Calculated properties

PET-MAD (a learned potential) gives Si migration along the Si⁰-Si³⁺-O path at the Si(111)/SiO₂ interface (model A, entry 1, Si-Si bond length 2.34 Å, Si-O-Si bond angle 117°) a formation energy E_f relative to the atom in bulk crystalline Si of 1.57 eV and an activation barrier E_a for the diffusion jump of 2.23 eV.

PET-MAD (a learned potential) predicts that Pb hopping along Si⁰-Si³⁺-O at a Si(001)/SiO2 interface, model A (entry 2: Si-Si 2.33 Å, Si-O-Si 124°) at +3.0% strain has a formation energy E_f relative to the atom in bulk crystalline Si of 2.41 eV and a ΔE of the hop of 0.354 eV.

r2SCAN (CP2K, relaxed) gives H diffusing in amorphous SiO₂ by the P-Si(IV)-CH₂ pathway with two O atoms replaced by P and CH₂ (model E, around site no. 31, θ(Si-O-Si) = 120° and 120°) a formation energy E_f relative to the atom in bulk crystalline Si of -2.69 eV and an activation barrier E_a for the diffusion jump of 2.70 eV.

HSE06 (CP2K, on a learned potential's structure) predicts that interfacial Si hopping in Si(110)/SiO₂ (model A, path Si³⁺-O-Ge, Ge-for-Si⁴⁺ substitution, across #1, Si-O-Si = 125°, strain = -0.1%) has a formation energy E_f relative to the atom in bulk crystalline Si of 3.34 eV and a ΔE of the hop of -1.29 eV.

HSE06 hybrid DFT predicts that a single O hop via Si⁰-Si²⁺-O (Si(001)/SiO₂ interface, model B, entry #35, r(Si-Si) = 2.42 Å, θ(Si-O-Si) = 145°, strain ε = +2.0%) has a formation energy E_f relative to the atom in bulk crystalline Si of -1.78 eV, a ΔE of the hop of 5.96 eV and an activation barrier E_a for the diffusion jump of 6.76 eV.

HSE06 (VASP, on a learned potential's structure) gives Be hopping along O-Si⁴⁺-O in amorphous SiO2, model E (around 141: Si-O-Si 164° and 120°) a formation energy E_f relative to the atom in bulk crystalline Si of 0.573 eV and an activation barrier E_a for the diffusion jump of 1.13 eV.

PET-MAD (a learned potential) gives a single germanium atom migrating along the O–Si⁴⁺–O linkage around site 36 (Si–O–Si angles 150° and 139°) at the model A Si(110)–SiO₂ interface subjected to -0.1% strain a formation energy E_f relative to the atom in bulk crystalline Si of 3.33 eV and an activation barrier E_a for the diffusion jump of 1.00 eV.

PET-MAD (a learned potential) predicts that Si hopping along Pt(for Si²⁺)-O-Si⁴⁺ at a Si(110)/SiO2 interface, model D (across 18: Si-O-Si 140°) has a formation energy E_f relative to the atom in bulk crystalline Si of 0.791 eV and a ΔE of the hop of -1.09 eV.

HSE06 hybrid DFT gives strained Si(111)/SiO₂ interface model A (ε = -7.0%) with As hopping via Si³⁺-O-Si³⁺ (site 14, θ(Si-O-Si) = 136°) a formation energy E_f relative to the atom in bulk crystalline Si of 4.03 eV and an activation barrier E_a for the diffusion jump of 0.521 eV.

PET-MAD (a learned potential) predicts that K hopping along O-Si⁴⁺-O in amorphous SiO2, model D (around 12: Si-O-Si 115° and 124°) has a formation energy E_f relative to the atom in bulk crystalline Si of -7.90 eV and a ΔE of the hop of 2.80 eV.

HSE06 hybrid DFT gives P diffusion jump via Si⁰–Si³⁺–O at the SiO₂/Si(110) interface (model C, entry 40, d(Si–Si) = 2.34 Å, ∠Si–O–Si = 140°) a formation energy E_f relative to the atom in bulk crystalline Si of 2.51 eV, a ΔE of the hop of 0.967 eV and an activation barrier E_a for the diffusion jump of 1.60 eV.

PET-MAD (a learned potential) gives Si hopping along Si⁰-Sn(for Si³⁺)-O at a Si(110)/SiO2 interface, model D (entry 7: Si-Si 2.23 Å, Si-O-Si 127°) a formation energy E_f relative to the atom in bulk crystalline Si of 0.824 eV and a ΔE of the hop of 1.47 eV.

HSE06 hybrid DFT gives the sodium migration step along an O-Si⁴⁺-O unit with 116° and 148° Si-O-Si bridges in the amorphous SiO₂ network (structure D, around site 18) a formation energy E_f relative to the atom in bulk crystalline Si of -2.10 eV, a ΔE of the hop of 0.433 eV and an activation barrier E_a for the diffusion jump of 3.71 eV.

PET-MAD (a learned potential) predicts that gallium diffusion via Si³⁺-O-Si⁴⁺ across site 2 (Si-O-Si bond angle of 125°) in model B of the SiO₂/Si(001) interface has a formation energy E_f relative to the atom in bulk crystalline Si of 2.48 eV and a ΔE of the hop of -0.170 eV.

PET-MAD (a learned potential) predicts that the N atom migrating along Si(0)–Si(II)–O in Si(111)–SiO₂ interface model A (entry 8, 2.41 Å Si–Si bond, 130° Si–O–Si angle) strained by -7.0% has a formation energy E_f relative to the atom in bulk crystalline Si of -2.10 eV and a ΔE of the hop of 5.03 eV.

r2SCAN (VASP, relaxed, test path: True) predicts that C migration along O-Si⁴⁺-NH (NH substituting for O) at a thick Si(001)/SiO₂ interface under +6.0% strain (model A, site 18, Si-O-Si angles 136° and 129°) has a formation energy E_f relative to the atom in bulk crystalline Si of 4.26 eV and an activation barrier E_a for the diffusion jump of 2.31 eV.